Calculated properties

Compound	System	Functional	Remark	Result
reaction RhO(cod)* → RhO* + cod* on Rh(211)	cod: 1,5-cyclooctadiene	harmonic transition-state theory on rev-vdW-DF2	this method missed its lab check on barriers	log10 of the forward rate constant in s⁻¹ (200 °C) 6.5; log10 of the forward rate constant in s⁻¹ (300 °C) 7.7; log10 of the forward rate constant in s⁻¹ (400 °C) 8.5; log10 of the backward rate constant in s⁻¹ (300 °C, per site at unit coverages) 4.2
BN* + * → B* + N* on Si-terminated CoSi2(111), with * a surface site	-	harmonic transition-state theory on RPBE//rev-vdW-DF2	the saddle has no imaginary mode on a rigid slab	log10 of the forward rate constant in s⁻¹ (200 °C) -5.4; log10 of the forward rate constant in s⁻¹ (300 °C) -2.3; log10 of the forward rate constant in s⁻¹ (400 °C) 0.0
isomerization of the cyclic adsorbate cyclo[C(CH3)(O)CHCHCHCH]* to ring-opened CH3C(O)CHCHCHCH* on Ru(0001)	-	harmonic transition-state theory on RPBE//rev-vdW-DF2	-	log10 of the forward rate constant in s⁻¹ (200 °C) 4.8; log10 of the forward rate constant in s⁻¹ (300 °C) 6.2; log10 of the forward rate constant in s⁻¹ (400 °C) 7.3; log10 of the backward rate constant in s⁻¹ (300 °C) 2.0
the reaction CH2C* → CH2* + C* on Hf/N-terminated HfN(100)	-	harmonic transition-state theory on rev-vdW-DF2	this method missed its lab check on barriers; the program warned about an electronic state; the barrier may be too low, as DFT didn't follow the whole path	log10 of the forward rate constant in s⁻¹ (200 °C) -3.7; log10 of the forward rate constant in s⁻¹ (300 °C) -0.8; log10 of the forward rate constant in s⁻¹ (400 °C) 1.2; log10 of the backward rate constant in s⁻¹ (300 °C, per site at unit coverages) 4.9
CH3N(CH)CH2CH2N(CH3)CH3* → CH3N(CH)CH2CH2N(CH2)CH3* + H* on Al/Co-terminated CoAl(110)	-	harmonic transition-state theory on r2SCAN+rVV10//rev-vdW-DF2	the same calculation in rev-vdW-DF2 missed its lab check on barriers; the slab's lower magnetic state isn't used	log10 of the forward rate constant in s⁻¹ (200 °C) 5.6; log10 of the forward rate constant in s⁻¹ (300 °C) 6.7; log10 of the forward rate constant in s⁻¹ (400 °C) 7.5; log10 of the backward rate constant in s⁻¹ (300 °C, per site at unit coverages) 3.8
reaction Ta(N(CH3)2)2* + H* → Ta(N(CH3)2)* + HN(CH3)2* on N-terminated ε-TaN(10-11)	-	harmonic transition-state theory on optB88-vdW//rev-vdW-DF2	the same calculation in rev-vdW-DF2 missed its lab check on barriers; the saddle is only one stage's, and another may be higher; DFT didn't follow the whole path	log10 of the forward rate constant in s⁻¹ (200 °C, per site at unit coverages) -9.1; log10 of the forward rate constant in s⁻¹ (300 °C, per site at unit coverages) -5.2; log10 of the forward rate constant in s⁻¹ (400 °C, per site at unit coverages) -2.5; log10 of the backward rate constant in s⁻¹ (300 °C, per site at unit coverages) 3.9
CH3Cl(ads) → CH3(ads) + Cl(ads) on the W(110) surface	-	harmonic transition-state theory on optB88-vdW//rev-vdW-DF2	the same calculation in rev-vdW-DF2 missed its lab check on barriers; a structure isn't fully relaxed	log10 of the forward rate constant in s⁻¹ (200 °C) 10.2; log10 of the forward rate constant in s⁻¹ (300 °C) 10.7; log10 of the forward rate constant in s⁻¹ (400 °C) 11.1; log10 of the backward rate constant in s⁻¹ (300 °C, per site at unit coverages) -8.7; log10 of the reaction probability per collision from the gas (300 °C) 0.0
AlH(acac)(a) → AlH(a) + acac(a) on nickel(111)	acac: acetylacetonate	harmonic transition-state theory on r2SCAN+rVV10//rev-vdW-DF2	the same calculation in rev-vdW-DF2 missed its lab check on barriers; only an estimate, as no saddle converged; further bonds break past the saddle	log10 of the forward rate constant in s⁻¹ (200 °C) -7.4; log10 of the forward rate constant in s⁻¹ (300 °C) -4.0; log10 of the forward rate constant in s⁻¹ (400 °C) -1.7; log10 of the backward rate constant in s⁻¹ (300 °C, per site at unit coverages) 6.6
breakdown of Ti(NH2)(HI)I3 already adsorbed on N/Ti-terminated TiN(100) into Ti(NH2)I3* and HI*	-	harmonic transition-state theory on rev-vdW-DF2	this method missed its lab check on barriers; a pose with a barely broken bond is lower; the path may rise further; only an estimate, as no saddle converged	log10 of the forward rate constant in s⁻¹ (200 °C) 12.2; log10 of the forward rate constant in s⁻¹ (300 °C) 12.2; log10 of the forward rate constant in s⁻¹ (400 °C) 12.2
breakdown of Pt(CH3)2 already adsorbed on platinum (111) into Pt(CH3)* and CH3*	-	harmonic transition-state theory on r2SCAN+rVV10//rev-vdW-DF2	the same calculation in rev-vdW-DF2 missed its lab check on barriers; no saddle, as the path falls straight to the products	log10 of the forward rate constant in s⁻¹ (200 °C) 9.2; log10 of the forward rate constant in s⁻¹ (300 °C) 9.8; log10 of the forward rate constant in s⁻¹ (400 °C) 10.2; log10 of the backward rate constant in s⁻¹ (300 °C, per site at unit coverages) 8.5
breakdown of SiI3CH2CHCH2 already adsorbed on Co/Si-terminated CoSi(100) into CH2CHCH2* and SiI3*	-	harmonic transition-state theory on RPBE//rev-vdW-DF2	a lower path, on which other bonds change too, may exist	log10 of the forward rate constant in s⁻¹ (200 °C) 3.2; log10 of the forward rate constant in s⁻¹ (300 °C) 5.1; log10 of the forward rate constant in s⁻¹ (400 °C) 6.4; log10 of the backward rate constant in s⁻¹ (300 °C, per site at unit coverages) -6.2; log10 of the reaction probability per collision from the gas (300 °C) -10.6
cyclo[CH2CH2CH2CH2CH2CH2]_ads → cyclo[CH2CH2CH2CH2CH2CH]_ads + H_ads at the molybdenum (321) surface	-	harmonic transition-state theory on optB88-vdW//rev-vdW-DF2	the same calculation in rev-vdW-DF2 missed its lab check on barriers	log10 of the forward rate constant in s⁻¹ (200 °C) 7.0; log10 of the forward rate constant in s⁻¹ (300 °C) 8.0; log10 of the forward rate constant in s⁻¹ (400 °C) 8.8; log10 of the backward rate constant in s⁻¹ (300 °C, per site at unit coverages) 1.2; log10 of the reaction probability per collision from the gas (300 °C) -1.1
CCHCHCCCHC* dissociation into CHCHCCCHC* and C* on Ir(211)	-	harmonic transition-state theory on r2SCAN+rVV10//rev-vdW-DF2	the same calculation in rev-vdW-DF2 missed its lab check on barriers	log10 of the forward rate constant in s⁻¹ (200 °C) 1.5; log10 of the forward rate constant in s⁻¹ (300 °C) 3.5; log10 of the forward rate constant in s⁻¹ (400 °C) 4.9; log10 of the backward rate constant in s⁻¹ (300 °C, per site at unit coverages) -2.0
reaction Rh(Me-amd)(CO)2* → Rh(CO)2* + Me-amd* on Al/Rh-terminated RhAl(110)	Me-amd: N,N'-dimethylacetamidinate	harmonic transition-state theory on optB88-vdW//rev-vdW-DF2	the same calculation in rev-vdW-DF2 missed its lab check on barriers	log10 of the forward rate constant in s⁻¹ (200 °C) 12.6; log10 of the forward rate constant in s⁻¹ (300 °C) 12.7; log10 of the forward rate constant in s⁻¹ (400 °C) 12.7; log10 of the backward rate constant in s⁻¹ (300 °C, per site at unit coverages) 5.8; log10 of the reaction probability per collision from the gas (300 °C) 0.0
surface reaction Al(CH3CH(CH2)CH3)Cl(ads) → Al(CH3CH(CH2)CH3)(ads) + Cl(ads) on Al3Ti(110) with Al termination	-	harmonic transition-state theory on rev-vdW-DF2	this method missed its lab check on barriers	log10 of the forward rate constant in s⁻¹ (200 °C) 10.3; log10 of the forward rate constant in s⁻¹ (300 °C) 10.7; log10 of the forward rate constant in s⁻¹ (400 °C) 11.0; log10 of the backward rate constant in s⁻¹ (300 °C, per site at unit coverages) 12.8
*Ti(CH3)2 + *H → *Ti(CH3) + *CH4 over Si-terminated TiSi(210) (cell axes b < c < a)	-	harmonic transition-state theory on optB88-vdW//rev-vdW-DF2	the same calculation in rev-vdW-DF2 missed its lab check on barriers; the saddle is only one stage's, and another may be higher; a lower minimum lies just before the saddle; DFT didn't follow the whole path	log10 of the forward rate constant in s⁻¹ (200 °C, per site at unit coverages) 4.8; log10 of the forward rate constant in s⁻¹ (300 °C, per site at unit coverages) 6.3; log10 of the forward rate constant in s⁻¹ (400 °C, per site at unit coverages) 7.3
splitting of chemisorbed CNH2 into adsorbed CNH and a hydrogen adatom on Al-terminated RuAl(100)	-	harmonic transition-state theory on r2SCAN+rVV10//rev-vdW-DF2	the same calculation in rev-vdW-DF2 missed its lab check on barriers	log10 of the forward rate constant in s⁻¹ (200 °C) 4.0; log10 of the forward rate constant in s⁻¹ (300 °C) 5.6; log10 of the forward rate constant in s⁻¹ (400 °C) 6.7; log10 of the backward rate constant in s⁻¹ (300 °C, per site at unit coverages) 2.5
the reaction SiHCH2CHCH2* → SiCH2CHCH2* + H* on Si-terminated IrSi(011) (axes b < a < c)	-	harmonic transition-state theory on rev-vdW-DF2	this method missed its lab check on barriers	log10 of the forward rate constant in s⁻¹ (200 °C) 8.9; log10 of the forward rate constant in s⁻¹ (300 °C) 9.7; log10 of the forward rate constant in s⁻¹ (400 °C) 10.2; log10 of the backward rate constant in s⁻¹ (300 °C, per site at unit coverages) 9.3
CH2CH_ads → CH2_ads + CH_ads on Mo2N(001) (β phase, Mo/N surface termination)	-	harmonic transition-state theory on RPBE//rev-vdW-DF2	-	log10 of the forward rate constant in s⁻¹ (200 °C) 6.1; log10 of the forward rate constant in s⁻¹ (300 °C) 7.2; log10 of the forward rate constant in s⁻¹ (400 °C) 8.1; log10 of the backward rate constant in s⁻¹ (300 °C, per site at unit coverages) 1.9
elementary step *SiN(CH3)2 → *N(CH3)2 + *Si on the Ni/Si-terminated (111) facet of NiSi	-	harmonic transition-state theory on rev-vdW-DF2	this method missed its lab check on barriers	log10 of the forward rate constant in s⁻¹ (200 °C) 10.5; log10 of the forward rate constant in s⁻¹ (300 °C) 11.0; log10 of the forward rate constant in s⁻¹ (400 °C) 11.4; log10 of the backward rate constant in s⁻¹ (300 °C, per site at unit coverages) 6.5
reaction ZrCpCl2* → ZrCl2* + (Cp)* on Si-terminated ZrSi2(021) (axes c < a < b)	-	harmonic transition-state theory on optB88-vdW//rev-vdW-DF2	the same calculation in rev-vdW-DF2 missed its lab check on barriers; close to its periodic image, so may depend on the cell's size; the barrier may be too low, as DFT didn't follow the whole path; a much lower path may exist	log10 of the forward rate constant in s⁻¹ (200 °C) -7.9; log10 of the forward rate constant in s⁻¹ (300 °C) -4.3; log10 of the forward rate constant in s⁻¹ (400 °C) -1.7; log10 of the backward rate constant in s⁻¹ (300 °C, per site at unit coverages) 4.7
breakdown of CHNH already adsorbed on Al/Ir-terminated IrAl(110) into CH* and NH*	-	harmonic transition-state theory on r2SCAN+rVV10//rev-vdW-DF2	the same calculation in rev-vdW-DF2 missed its lab check on barriers	log10 of the forward rate constant in s⁻¹ (200 °C) -0.7; log10 of the forward rate constant in s⁻¹ (300 °C) 1.7; log10 of the forward rate constant in s⁻¹ (400 °C) 3.4; log10 of the backward rate constant in s⁻¹ (300 °C, per site at unit coverages) 2.7
*H2O + *Cl → *HCl + *OH on the mixed Al/Ni-terminated NiAl(110) surface	-	harmonic transition-state theory on r2SCAN+rVV10//rev-vdW-DF2	the same calculation in rev-vdW-DF2 missed its lab check on barriers; a lower minimum lies just before the saddle	log10 of the forward rate constant in s⁻¹ (200 °C, per site at unit coverages) 4.6; log10 of the forward rate constant in s⁻¹ (300 °C, per site at unit coverages) 6.2; log10 of the forward rate constant in s⁻¹ (400 °C, per site at unit coverages) 7.3
reaction Cu(hfac)(vtms)* → Cu(hfac)* + vtms* on Al-terminated θ-CuAl2(001) precovered with 5.5 CH3 per nm²	1.83 nm² cell, hfac: hexafluoroacetylacetonate, vtms: vinyltrimethylsilane, SiC5H12	harmonic transition-state theory on r2SCAN+rVV10//rev-vdW-DF2	the same calculation in rev-vdW-DF2 missed its lab check on clean surfaces' barriers; the surface itself rearranges; the layer rearranges into a higher form than its reference, and a lower one may exist; it may split as it lands; the saddle has no imaginary mode on a rigid slab; may be too fast, as any rise to the separated fragments isn't counted; further bonds break past the saddle	log10 of the forward rate constant in s⁻¹ (200 °C) -0.6; log10 of the forward rate constant in s⁻¹ (300 °C) 2.0; log10 of the forward rate constant in s⁻¹ (400 °C) 3.8